Simulation summary

We ran DFT-r2SCAN on Y4NiCu3 in Pm and found that its reflectance (450 nm) is 50 %, its reflectance (550 nm) is 54 %, its reflectance (633 nm) is 57 % and its reflectance (650 nm) is 58 %.
We ran DFT-r2SCAN on Sc2MnAlC in P4/mmm and found that its reflectance (450 nm) is 47 %, its reflectance (550 nm) is 46 %, its reflectance (633 nm) is 49 % and its reflectance (650 nm) is 49 %.